Relaxed structures from a DFT study of Mg in place of Zn paired with Mg in place of Zn at the 180° domain wall on (21-30) in wurtzite ZnO

They can include metastable forms and reference structures, such as a clean host or a free molecule. Learned potentials proposed many of the starting structures, and made any amorphous part.

The defect with the wall at one place (Mg2O108Zn106), relaxed in r2SCAN+rVV10:
216
Lattice="10.3901 0 0 0 8.5351 0 -0.0003 3.0373 28.6637" pbc="T T T"
O 2.859 0.244 0.387
O 8.054 0.244 0.386
Zn 4.888 0.259 0.398
Zn 10.083 0.259 0.398
O 0.262 2.069 0.751
Zn 2.29 2.052 0.757
O 5.456 2.069 0.752
Zn 7.485 2.051 0.756
O 2.857 5.737 1.462
Zn 4.883 5.743 1.478
O 8.052 5.737 1.461
Zn 10.078 5.743 1.477
O 0.282 7.568 1.794
Zn 2.256 7.559 1.782
O 5.476 7.568 1.795
Zn 7.45 7.559 1.78
O 2.877 2.687 2.502
Zn 4.848 2.689 2.496
O 8.072 2.687 2.501
Zn 10.044 2.689 2.495
Zn 7.447 4.514 2.85
O 0.28 4.513 2.86
Zn 2.252 4.514 2.851
O 5.475 4.513 2.861
O 8.068 8.175 3.549
O 2.873 8.175 3.551
Zn 4.843 8.18 3.557
Zn 10.039 8.18 3.555
O 0.276 1.47 3.909
Zn 2.248 1.465 3.91
O 5.471 1.47 3.91
Zn 7.443 1.465 3.908
O 2.874 5.122 4.616
Zn 4.844 5.124 4.622
O 8.069 5.122 4.615
Zn 10.04 5.124 4.62
O 0.277 6.955 4.955
Zn 2.25 6.953 4.955
O 5.471 6.955 4.959
Zn 7.444 6.953 4.952
O 2.874 2.076 5.669
Zn 4.846 2.077 5.669
O 8.069 2.076 5.667
Zn 10.041 2.077 5.669
O 0.277 3.905 6.023
Zn 2.249 3.904 6.024
O 5.472 3.905 6.027
Zn 7.444 3.904 6.022
O 2.874 7.562 6.718
Zn 4.846 7.563 6.72
O 8.069 7.562 6.714
Zn 10.041 7.563 6.716
O 0.277 0.855 7.074
Zn 2.249 0.854 7.075
O 5.471 0.856 7.076
Zn 7.443 0.854 7.073
O 2.875 4.511 7.786
Zn 4.847 4.513 7.788
O 8.069 4.512 7.784
Zn 10.043 4.513 7.785
O 0.278 6.345 8.12
Zn 2.249 6.342 8.123
O 5.47 6.345 8.129
Zn 7.441 6.343 8.117
O 2.874 1.46 8.836
Zn 4.846 1.466 8.835
O 8.069 1.461 8.832
Zn 10.041 1.462 8.835
O 0.278 3.288 9.186
Zn 2.248 3.287 9.188
O 5.47 3.292 9.195
Zn 7.441 3.286 9.183
Zn 10.047 6.949 9.885
O 2.877 6.952 9.887
Zn 4.85 6.952 9.895
O 8.073 6.956 9.876
O 0.278 8.779 10.246
Zn 2.25 8.778 10.25
O 5.475 8.78 10.244
Zn 7.448 8.778 10.247
O 8.075 3.896 10.945
O 2.879 3.9 10.951
Zn 4.853 3.909 10.963
Zn 10.051 3.907 10.951
O 0.248 5.73 11.278
Zn 2.279 5.723 11.268
O 5.46 5.731 11.286
Zn 7.483 5.722 11.256
O 2.862 9.395 11.995
Zn 4.89 9.414 11.989
O 8.053 9.4 11.992
Zn 10.085 9.419 11.996
Zn 7.484 2.675 12.345
O 0.264 2.694 12.356
Zn 2.294 2.671 12.35
O 5.455 2.689 12.359
Mg 0.299 6.343 13.13
O 2.295 6.335 13.141
Zn 5.517 6.35 13.147
O 7.552 6.333 13.127
Zn 2.901 8.134 13.504
O 4.929 8.155 13.499
Zn 8.098 8.152 13.508
O 10.126 8.157 13.497
Zn 0.301 3.307 14.224
O 2.334 3.297 14.21
Zn 5.496 3.3 14.226
O 7.523 3.291 14.209
Zn 2.938 5.124 14.533
O 4.912 5.13 14.543
Zn 8.141 5.106 14.531
O 10.114 5.134 14.545
Zn 0.333 8.787 15.242
O 2.311 8.776 15.249
Zn 5.53 8.78 15.245
O 7.503 8.779 15.252
Zn 2.93 2.069 15.599
O 4.904 2.069 15.609
Zn 8.13 2.072 15.6
O 10.103 2.075 15.611
Mg 0.33 5.726 16.309
O 2.295 5.729 16.299
Zn 5.552 5.735 16.306
O 7.524 5.729 16.302
Zn 2.94 7.548 16.657
O 4.912 7.558 16.657
Zn 8.141 7.565 16.661
O 10.112 7.554 16.653
Zn 0.339 2.68 17.379
O 2.312 2.68 17.365
Zn 5.535 2.68 17.37
O 7.506 2.675 17.366
Zn 2.941 4.514 17.699
O 4.914 4.513 17.706
Zn 8.134 4.502 17.717
O 10.106 4.512 17.711
Zn 0.338 8.169 18.412
O 2.312 8.166 18.415
Zn 5.533 8.166 18.419
O 7.506 8.165 18.419
Zn 2.936 9.995 18.771
O 4.909 9.995 18.774
Zn 8.13 9.994 18.776
O 10.102 9.994 18.778
Zn 0.337 5.112 19.475
O 2.312 5.117 19.466
Zn 5.532 5.119 19.471
O 7.505 5.117 19.473
Zn 2.934 6.946 19.824
O 4.907 6.947 19.826
Zn 8.133 6.945 19.826
O 10.106 6.945 19.823
Zn 0.339 10.602 20.538
O 2.311 10.603 20.532
Zn 5.532 10.604 20.535
O 7.505 10.603 20.535
Zn 2.936 3.898 20.875
O 4.908 3.899 20.878
Zn 8.13 3.898 20.881
O 10.103 3.897 20.883
Zn 0.338 7.555 21.584
O 2.311 7.555 21.585
Zn 5.533 7.556 21.586
O 7.506 7.555 21.585
Zn 2.936 9.383 21.94
O 4.908 9.384 21.942
Zn 8.131 9.383 21.942
O 10.103 9.383 21.943
Zn 0.34 4.508 22.642
O 2.312 4.507 22.636
Zn 5.533 4.508 22.639
O 7.505 4.508 22.639
Zn 2.937 6.335 22.992
O 4.909 6.337 22.993
Zn 8.132 6.335 22.993
O 10.104 6.336 22.993
Zn 0.338 9.993 23.705
O 2.311 9.992 23.701
Zn 5.533 9.994 23.704
O 7.506 9.992 23.702
Zn 2.938 3.287 24.041
O 4.909 3.29 24.046
Zn 8.133 3.287 24.042
O 10.104 3.289 24.047
Zn 0.34 6.948 24.752
O 2.311 6.942 24.752
Zn 5.535 6.948 24.752
O 7.506 6.943 24.752
Zn 2.939 8.768 25.104
O 4.909 8.773 25.11
Zn 8.134 8.768 25.105
O 10.104 8.773 25.111
Zn 0.335 3.898 25.811
O 2.308 3.9 25.8
Zn 5.53 3.899 25.811
O 7.502 3.9 25.801
Zn 2.934 5.724 26.165
O 4.906 5.726 26.159
Zn 8.129 5.724 26.165
O 10.101 5.726 26.159
Zn 0.332 9.389 26.879
O 2.306 9.38 26.866
Zn 5.527 9.389 26.879
O 7.501 9.38 26.866
Zn 2.9 11.205 27.184
O 4.926 11.211 27.2
Zn 8.095 11.205 27.184
O 10.121 11.211 27.2
O 2.326 6.344 27.909
O 7.521 6.344 27.909
Zn 0.298 6.362 27.904
Zn 5.492 6.362 27.905
Zn 2.895 8.155 28.263
O 4.923 8.17 28.275
Zn 8.089 8.154 28.263
O 10.118 8.169 28.274

The defect with the wall at one place (Mg2O108Zn106), relaxed in r2SCAN+rVV10:
216
Lattice="10.3901 0 0 0 8.5351 0 -0.0003 3.0373 28.6637" pbc="T T T"
O 2.86 0.243 0.387
O 8.055 0.243 0.388
Zn 4.889 0.257 0.399
Zn 10.084 0.257 0.399
O 0.262 2.068 0.752
Zn 2.291 2.051 0.757
O 5.457 2.068 0.753
Zn 7.486 2.051 0.757
O 2.857 5.736 1.46
Zn 4.883 5.743 1.476
O 8.052 5.737 1.46
Zn 10.079 5.743 1.475
O 0.283 7.567 1.796
Zn 2.257 7.559 1.783
O 5.477 7.567 1.796
Zn 7.452 7.559 1.783
O 2.877 2.686 2.503
Zn 4.849 2.688 2.497
O 8.073 2.686 2.503
Zn 10.045 2.688 2.497
Zn 2.253 4.514 2.849
Zn 7.448 4.514 2.849
O 0.281 4.512 2.858
O 5.476 4.512 2.859
O 2.874 8.174 3.551
Zn 4.845 8.178 3.558
O 8.069 8.174 3.552
Zn 10.039 8.179 3.558
O 0.277 1.469 3.91
Zn 2.248 1.464 3.91
O 5.472 1.47 3.91
Zn 7.444 1.464 3.91
O 2.874 5.123 4.613
Zn 4.845 5.125 4.619
O 8.069 5.123 4.613
Zn 10.04 5.125 4.618
O 0.277 6.955 4.96
Zn 2.25 6.953 4.958
O 5.472 6.955 4.961
Zn 7.445 6.954 4.958
O 2.874 2.074 5.669
Zn 4.846 2.075 5.671
O 8.069 2.074 5.669
Zn 10.041 2.075 5.672
O 0.277 3.904 6.019
Zn 2.249 3.903 6.019
O 5.471 3.904 6.021
Zn 7.443 3.903 6.019
O 2.874 7.561 6.72
Zn 4.847 7.563 6.723
O 8.069 7.562 6.72
Zn 10.041 7.564 6.721
O 0.277 0.856 7.079
Zn 2.249 0.854 7.077
O 5.471 0.856 7.079
Zn 7.444 0.855 7.078
O 2.874 4.513 7.778
Zn 4.846 4.514 7.781
O 8.069 4.514 7.778
Zn 10.041 4.514 7.779
O 0.277 6.343 8.127
Zn 2.249 6.342 8.128
O 5.471 6.343 8.131
Zn 7.444 6.343 8.129
O 2.875 1.461 8.839
Zn 4.848 1.464 8.843
O 8.069 1.463 8.839
Zn 10.042 1.461 8.844
O 0.277 3.292 9.181
Zn 2.247 3.29 9.18
O 5.471 3.295 9.186
Zn 7.442 3.293 9.182
O 2.875 6.949 9.889
O 8.069 6.948 9.889
Zn 10.044 6.948 9.888
Zn 4.845 6.955 9.89
Zn 2.244 8.774 10.242
O 5.472 8.779 10.249
Zn 7.444 8.775 10.243
O 0.273 8.778 10.252
O 2.879 3.904 10.939
O 8.072 3.908 10.941
Zn 10.047 3.908 10.942
Zn 4.85 3.904 10.951
O 0.276 5.733 11.3
Zn 2.245 5.726 11.295
O 5.471 5.734 11.301
Zn 7.441 5.733 11.307
O 2.879 9.386 12.004
Zn 4.853 9.395 12.017
O 8.074 9.385 12.006
Zn 10.052 9.397 12.028
O 0.259 2.686 12.337
Zn 2.285 2.677 12.326
O 5.455 2.681 12.34
Zn 7.482 2.675 12.324
Zn 4.871 6.367 13.043
O 8.079 6.354 13.042
Mg 10.071 6.357 13.047
O 2.839 6.344 13.053
O 0.254 8.167 13.417
Zn 2.281 8.167 13.402
O 5.452 8.172 13.412
Zn 7.479 8.155 13.4
Zn 0.295 3.306 14.201
O 2.328 3.284 14.193
Zn 5.492 3.301 14.201
O 7.521 3.287 14.191
Zn 2.9 5.091 14.572
O 4.925 5.114 14.556
Zn 8.104 5.091 14.553
O 10.134 5.119 14.556
Zn 0.301 8.791 15.278
O 2.333 8.777 15.268
Zn 5.495 8.787 15.279
O 7.52 8.78 15.262
Zn 2.928 2.065 15.589
O 4.904 2.077 15.6
Zn 8.126 2.066 15.585
O 10.1 2.079 15.603
Mg 0.33 5.726 16.304
O 2.292 5.727 16.309
Zn 5.547 5.732 16.297
O 7.521 5.729 16.304
Zn 2.939 7.548 16.654
O 10.107 7.548 16.66
O 4.911 7.553 16.663
Zn 8.134 7.567 16.655
Zn 0.34 2.686 17.37
O 2.313 2.683 17.358
Zn 5.538 2.685 17.363
O 7.508 2.679 17.357
Zn 2.945 4.51 17.709
O 4.915 4.515 17.71
Zn 8.137 4.501 17.72
O 10.108 4.514 17.713
Zn 0.34 8.17 18.418
O 2.313 8.164 18.418
Zn 5.536 8.167 18.424
O 7.507 8.164 18.42
Zn 2.935 9.995 18.763
O 4.909 9.997 18.766
Zn 8.13 9.995 18.765
O 10.104 9.996 18.77
Zn 0.338 5.112 19.476
O 2.313 5.117 19.471
Zn 5.535 5.12 19.473
O 7.507 5.118 19.474
Zn 2.936 6.947 19.826
O 4.909 6.947 19.828
Zn 8.134 6.946 19.826
O 10.107 6.946 19.827
Zn 0.34 10.602 20.532
O 2.312 10.602 20.527
Zn 5.533 10.604 20.528
O 7.506 10.603 20.528
Zn 2.937 3.896 20.877
O 4.909 3.898 20.879
Zn 8.132 3.896 20.88
O 10.104 3.896 20.884
Zn 0.34 7.556 21.587
O 2.312 7.556 21.587
Zn 5.535 7.557 21.587
O 7.507 7.555 21.586
Zn 2.937 9.385 21.937
O 4.91 9.386 21.939
Zn 8.132 9.384 21.937
O 10.104 9.384 21.941
Zn 0.341 4.507 22.641
O 2.313 4.507 22.637
Zn 5.534 4.507 22.638
O 7.506 4.507 22.639
Zn 2.938 6.335 22.992
O 4.91 6.336 22.994
Zn 8.133 6.335 22.993
O 10.105 6.336 22.994
Zn 0.339 9.993 23.702
O 2.312 9.992 23.699
Zn 5.534 9.994 23.701
O 7.507 9.992 23.699
Zn 2.939 3.286 24.041
O 4.91 3.289 24.046
Zn 8.134 3.286 24.041
O 10.105 3.289 24.048
Zn 0.341 6.947 24.752
O 2.312 6.942 24.752
Zn 5.536 6.947 24.752
O 7.507 6.942 24.753
Zn 2.939 8.768 25.102
O 4.91 8.773 25.108
Zn 8.135 8.769 25.102
O 10.105 8.773 25.109
Zn 0.336 3.898 25.812
O 2.308 3.899 25.801
Zn 5.531 3.898 25.811
O 7.503 3.899 25.801
Zn 2.935 5.723 26.165
O 4.906 5.725 26.16
Zn 8.13 5.723 26.165
O 10.102 5.725 26.16
Zn 0.332 9.388 26.878
O 2.307 9.38 26.864
Zn 5.528 9.388 26.877
O 7.502 9.38 26.864
Zn 2.9 11.204 27.185
O 4.927 11.21 27.2
Zn 8.096 11.204 27.185
O 10.122 11.21 27.201
O 2.327 6.343 27.91
O 7.522 6.343 27.909
Zn 0.298 6.36 27.905
Zn 5.492 6.36 27.905
Zn 2.895 8.155 28.262
O 4.924 8.169 28.273
Zn 8.09 8.154 28.262
O 10.119 8.168 28.273

The defect with the wall at one place (Mg2O108Zn106), relaxed in r2SCAN+rVV10:
216
Lattice="10.3901 0 0 0 8.5351 0 -0.0003 3.0373 28.6637" pbc="T T T"
O 2.863 0.242 0.391
O 8.057 0.242 0.391
Zn 4.891 0.257 0.402
Zn 10.086 0.257 0.402
O 0.265 2.069 0.754
Zn 2.293 2.05 0.758
O 5.46 2.069 0.754
Zn 7.488 2.05 0.758
O 2.859 5.736 1.463
Zn 4.886 5.742 1.479
O 8.054 5.736 1.463
Zn 10.081 5.742 1.479
O 0.284 7.567 1.799
Zn 2.259 7.558 1.786
O 5.479 7.567 1.8
Zn 7.454 7.558 1.786
O 2.879 2.686 2.504
Zn 4.851 2.688 2.498
O 8.074 2.686 2.504
Zn 10.046 2.688 2.498
O 0.282 4.512 2.863
Zn 2.255 4.513 2.852
O 5.477 4.512 2.864
Zn 7.45 4.513 2.852
O 2.876 8.173 3.555
Zn 4.846 8.178 3.562
O 8.07 8.173 3.555
Zn 10.041 8.178 3.561
O 0.278 1.469 3.911
Zn 2.25 1.464 3.911
O 5.473 1.469 3.912
Zn 7.445 1.464 3.911
O 2.876 5.122 4.617
Zn 4.846 5.125 4.623
O 8.07 5.122 4.617
Zn 10.041 5.124 4.622
O 0.278 6.954 4.964
Zn 2.252 6.952 4.961
O 5.473 6.954 4.965
Zn 7.447 6.952 4.962
O 2.876 2.075 5.67
Zn 4.848 2.076 5.671
O 8.071 2.075 5.67
Zn 10.043 2.076 5.671
O 0.278 3.904 6.025
Zn 2.25 3.904 6.024
O 5.473 3.904 6.027
Zn 7.445 3.904 6.024
O 2.876 7.561 6.724
Zn 4.848 7.561 6.727
O 8.07 7.56 6.725
Zn 10.043 7.562 6.725
O 0.278 0.855 7.078
Zn 2.25 0.854 7.075
O 5.473 0.856 7.078
Zn 7.445 0.855 7.075
O 2.876 4.513 7.784
Zn 4.848 4.515 7.786
O 8.07 4.513 7.784
Zn 10.042 4.514 7.784
O 0.278 6.343 8.133
Zn 2.251 6.343 8.132
O 5.472 6.344 8.138
Zn 7.445 6.343 8.134
O 2.876 1.464 8.835
Zn 4.848 1.465 8.838
O 8.07 1.465 8.835
Zn 10.042 1.462 8.839
O 0.278 3.292 9.189
Zn 2.25 3.291 9.189
O 5.472 3.294 9.193
Zn 7.445 3.293 9.191
O 8.07 6.949 9.897
Zn 10.046 6.948 9.895
O 2.875 6.952 9.896
Zn 4.848 6.953 9.9
O 0.275 8.781 10.248
Zn 2.246 8.781 10.239
O 5.474 8.783 10.246
Zn 7.445 8.78 10.239
O 2.875 3.899 10.949
Zn 10.044 3.908 10.943
Zn 4.847 3.905 10.951
O 8.069 3.902 10.951
O 0.273 5.734 11.309
Zn 2.243 5.724 11.291
O 5.467 5.733 11.311
Zn 7.436 5.729 11.303
O 2.879 9.395 11.998
Zn 4.852 9.392 12.009
O 8.074 9.39 12
Zn 10.05 9.393 12.02
O 0.28 2.688 12.357
Zn 2.252 2.684 12.365
O 5.476 2.685 12.36
Zn 7.449 2.679 12.362
O 2.864 6.336 13.064
Zn 4.84 6.346 13.079
O 8.093 6.34 13.058
Mg 10.054 6.344 13.069
O 0.259 8.162 13.403
Zn 2.284 8.171 13.385
O 5.449 8.166 13.4
Zn 7.473 8.156 13.38
O 2.861 3.303 14.111
Zn 4.89 3.321 14.106
O 8.055 3.301 14.106
Zn 10.089 3.327 14.106
Zn 7.483 5.115 14.446
O 0.249 5.138 14.471
Zn 2.28 5.109 14.467
O 5.46 5.131 14.473
O 7.521 8.774 15.247
Zn 0.301 8.795 15.262
O 2.335 8.773 15.253
Zn 5.493 8.789 15.262
Zn 2.898 2.046 15.623
Zn 8.095 2.046 15.616
O 4.927 2.065 15.616
O 10.124 2.071 15.617
Mg 0.311 5.732 16.329
O 2.305 5.733 16.332
Zn 5.524 5.739 16.341
O 7.554 5.729 16.315
Zn 2.939 7.546 16.645
Zn 8.136 7.564 16.646
O 4.912 7.558 16.659
O 10.109 7.558 16.653
Zn 0.338 2.684 17.37
O 2.313 2.683 17.368
Zn 5.537 2.683 17.36
O 7.508 2.677 17.365
Zn 2.943 4.513 17.709
O 4.915 4.511 17.719
Zn 8.139 4.501 17.718
O 10.109 4.509 17.72
Zn 0.344 8.174 18.414
O 2.317 8.168 18.414
Zn 5.54 8.173 18.422
O 7.511 8.166 18.415
Zn 2.941 9.993 18.774
O 4.913 9.999 18.773
Zn 8.136 9.992 18.775
O 10.107 9.996 18.778
Zn 0.343 5.111 19.482
O 2.317 5.116 19.477
Zn 5.54 5.12 19.484
O 7.511 5.116 19.477
Zn 2.938 6.948 19.822
O 4.912 6.949 19.824
Zn 8.138 6.946 19.822
O 10.111 6.947 19.821
Zn 0.344 10.602 20.538
O 2.316 10.603 20.534
Zn 5.538 10.604 20.535
O 7.51 10.603 20.534
Zn 2.941 3.897 20.883
O 4.913 3.898 20.885
Zn 8.136 3.897 20.884
O 10.108 3.896 20.889
Zn 0.343 7.555 21.584
O 2.316 7.555 21.585
Zn 5.538 7.557 21.586
O 7.511 7.554 21.583
Zn 2.941 9.383 21.942
O 4.914 9.385 21.943
Zn 8.136 9.382 21.941
O 10.108 9.383 21.944
Zn 0.345 4.508 22.647
O 2.316 4.507 22.642
Zn 5.538 4.508 22.645
O 7.51 4.507 22.643
Zn 2.941 6.336 22.993
O 4.914 6.337 22.994
Zn 8.136 6.336 22.993
O 10.109 6.337 22.994
Zn 0.342 9.992 23.706
O 2.316 9.991 23.703
Zn 5.537 9.993 23.706
O 7.511 9.991 23.702
Zn 2.943 3.286 24.045
Zn 8.138 3.286 24.045
O 4.914 3.288 24.05
O 10.109 3.288 24.051
Zn 0.344 6.947 24.753
O 2.316 6.942 24.753
Zn 5.539 6.947 24.753
O 7.511 6.942 24.753
Zn 2.943 8.768 25.106
O 4.914 8.773 25.112
Zn 8.138 8.768 25.106
O 10.109 8.772 25.113
Zn 0.339 3.897 25.816
O 2.312 3.898 25.804
Zn 5.535 3.897 25.815
O 7.507 3.898 25.804
Zn 2.938 5.723 26.167
O 4.91 5.725 26.161
Zn 8.133 5.723 26.167
O 10.105 5.725 26.161
Zn 0.336 9.388 26.881
O 2.31 9.379 26.868
Zn 5.531 9.388 26.881
O 7.505 9.379 26.867
Zn 2.904 11.203 27.188
O 4.93 11.21 27.204
Zn 8.099 11.203 27.188
O 10.125 11.21 27.204
O 2.33 6.342 27.911
O 7.525 6.342 27.911
Zn 0.301 6.361 27.906
Zn 5.496 6.361 27.907
Zn 2.898 8.153 28.265
O 4.927 8.169 28.277
Zn 8.093 8.153 28.265
O 10.122 8.168 28.276

The defect with the wall at one place (Mg2O108Zn106), relaxed in r2SCAN+rVV10:
216
Lattice="10.3901 0 0 0 8.5351 0 -0.0003 3.0373 28.6637" pbc="T T T"
O 2.862 0.242 0.389
O 8.057 0.242 0.389
Zn 4.891 0.257 0.401
Zn 10.086 0.257 0.401
Zn 2.293 2.05 0.759
Zn 7.488 2.05 0.759
O 0.264 2.068 0.754
O 5.459 2.068 0.755
O 2.859 5.736 1.464
Zn 4.886 5.742 1.48
O 8.054 5.736 1.464
Zn 10.08 5.742 1.48
O 0.284 7.567 1.798
Zn 2.258 7.558 1.784
O 5.479 7.567 1.798
Zn 7.453 7.558 1.784
O 2.879 2.685 2.505
Zn 4.851 2.688 2.499
O 8.074 2.686 2.505
Zn 10.046 2.688 2.499
O 0.282 4.512 2.863
Zn 2.255 4.513 2.853
O 5.477 4.512 2.864
Zn 7.45 4.513 2.853
O 2.876 8.174 3.554
Zn 4.846 8.178 3.56
O 8.07 8.173 3.554
Zn 10.041 8.178 3.559
O 0.278 1.469 3.912
Zn 2.25 1.464 3.912
O 5.473 1.469 3.912
Zn 7.445 1.464 3.912
O 2.876 5.121 4.618
Zn 4.846 5.124 4.624
O 8.07 5.121 4.618
Zn 10.041 5.124 4.623
O 0.278 6.954 4.961
Zn 2.251 6.953 4.959
O 5.473 6.954 4.963
Zn 7.446 6.953 4.96
O 2.875 2.075 5.671
Zn 4.847 2.076 5.672
O 8.07 2.075 5.671
Zn 10.043 2.075 5.672
O 0.278 3.903 6.026
Zn 2.25 3.903 6.025
O 5.473 3.904 6.028
Zn 7.445 3.903 6.025
O 2.876 7.562 6.721
Zn 4.848 7.563 6.724
O 8.07 7.562 6.722
Zn 10.042 7.563 6.722
O 0.278 0.855 7.08
Zn 2.25 0.855 7.078
O 5.473 0.856 7.08
Zn 7.445 0.855 7.078
O 2.875 4.512 7.786
Zn 4.848 4.513 7.788
O 8.07 4.512 7.785
Zn 10.042 4.512 7.785
O 0.278 6.343 8.128
Zn 2.251 6.343 8.128
O 5.472 6.344 8.133
Zn 7.445 6.343 8.13
O 2.875 1.463 8.839
Zn 4.848 1.466 8.84
O 8.07 1.465 8.838
Zn 10.042 1.463 8.84
O 0.278 3.292 9.192
Zn 2.251 3.292 9.192
O 5.472 3.294 9.196
Zn 7.445 3.294 9.194
Zn 10.044 6.948 9.887
O 2.875 6.954 9.889
Zn 4.847 6.954 9.892
O 8.069 6.951 9.89
Zn 2.247 8.781 10.247
O 5.473 8.781 10.248
Zn 7.446 8.78 10.245
O 0.275 8.78 10.25
Zn 10.045 3.906 10.949
O 2.876 3.901 10.954
Zn 4.849 3.903 10.958
O 8.069 3.904 10.955
O 0.274 5.737 11.301
Zn 2.244 5.729 11.285
O 5.467 5.736 11.304
Zn 7.436 5.734 11.297
O 2.875 9.389 12.007
Zn 4.846 9.393 12.006
O 8.07 9.385 12.006
Zn 10.044 9.397 12.013
O 0.277 2.687 12.362
Zn 2.247 2.681 12.359
O 5.472 2.684 12.366
Zn 7.444 2.676 12.356
O 8.091 6.346 13.049
O 2.861 6.344 13.057
Zn 4.835 6.343 13.067
Mg 10.053 6.341 13.058
O 0.275 8.165 13.416
Zn 2.246 8.178 13.423
O 5.472 8.168 13.413
Zn 7.443 8.162 13.417
O 2.879 3.291 14.123
Zn 4.854 3.301 14.134
O 8.076 3.29 14.117
Zn 10.055 3.308 14.135
Zn 2.274 5.11 14.445
Zn 7.478 5.117 14.423
O 0.246 5.133 14.456
O 5.456 5.125 14.455
O 2.865 8.786 15.167
Zn 4.893 8.806 15.16
O 8.052 8.789 15.16
Zn 10.085 8.814 15.163
O 0.265 2.086 15.532
Zn 2.294 2.062 15.522
O 5.458 2.081 15.529
Zn 7.487 2.066 15.515
Mg 0.309 5.733 16.312
O 2.301 5.726 16.316
Zn 5.518 5.74 16.319
O 7.551 5.722 16.297
Zn 2.908 7.525 16.676
O 4.934 7.547 16.669
Zn 8.1 7.541 16.677
O 10.126 7.547 16.663
Zn 0.307 2.69 17.405
O 2.336 2.685 17.382
Zn 5.501 2.688 17.397
O 7.527 2.679 17.38
Zn 2.941 4.509 17.699
O 4.914 4.517 17.711
Zn 8.135 4.498 17.707
O 10.107 4.516 17.713
Zn 0.338 8.171 18.405
O 2.314 8.167 18.419
Zn 5.536 8.17 18.417
O 7.507 8.166 18.422
Zn 2.937 9.994 18.771
O 4.91 9.994 18.78
Zn 8.132 9.994 18.771
O 10.104 9.992 18.784
Zn 0.344 5.117 19.477
O 2.317 5.119 19.47
Zn 5.541 5.125 19.478
O 7.511 5.119 19.47
Zn 2.939 6.946 19.829
Zn 8.14 6.944 19.829
O 10.112 6.95 19.825
O 4.912 6.951 19.828
Zn 0.346 10.603 20.544
O 2.317 10.601 20.536
Zn 5.54 10.604 20.542
O 7.511 10.601 20.536
Zn 2.94 3.898 20.875
O 4.914 3.9 20.878
Zn 8.135 3.897 20.877
O 10.108 3.898 20.882
Zn 0.344 7.556 21.586
O 2.316 7.556 21.588
Zn 5.539 7.557 21.589
O 7.511 7.555 21.587
Zn 2.941 9.384 21.944
O 4.914 9.385 21.946
Zn 8.136 9.383 21.944
O 10.108 9.383 21.947
Zn 0.344 4.508 22.642
O 2.317 4.506 22.637
Zn 5.538 4.508 22.64
O 7.511 4.507 22.638
Zn 2.941 6.335 22.994
O 4.914 6.336 22.995
Zn 8.136 6.334 22.994
O 10.109 6.336 22.994
Zn 0.343 9.993 23.709
O 2.316 9.992 23.705
Zn 5.538 9.993 23.709
O 7.511 9.992 23.705
Zn 2.943 3.287 24.042
O 4.914 3.29 24.047
Zn 8.138 3.287 24.042
O 10.109 3.289 24.048
Zn 0.344 6.947 24.754
O 2.316 6.941 24.754
Zn 5.539 6.947 24.754
O 7.511 6.941 24.754
Zn 2.943 8.767 25.107
O 4.913 8.772 25.113
Zn 8.138 8.767 25.107
O 10.109 8.772 25.114
Zn 0.339 3.898 25.814
O 2.312 3.899 25.802
Zn 5.534 3.898 25.813
O 7.507 3.899 25.802
Zn 2.938 5.723 26.168
O 4.91 5.725 26.162
Zn 8.133 5.723 26.168
O 10.105 5.725 26.161
Zn 0.336 9.388 26.883
O 2.31 9.379 26.869
Zn 5.531 9.388 26.882
O 7.505 9.379 26.868
Zn 2.903 11.204 27.186
O 4.93 11.21 27.202
Zn 8.098 11.204 27.186
O 10.125 11.21 27.202
O 2.33 6.342 27.912
O 7.524 6.342 27.912
Zn 0.301 6.361 27.907
Zn 5.496 6.361 27.907
Zn 2.898 8.153 28.266
O 4.927 8.168 28.277
Zn 8.093 8.153 28.266
O 10.121 8.168 28.277
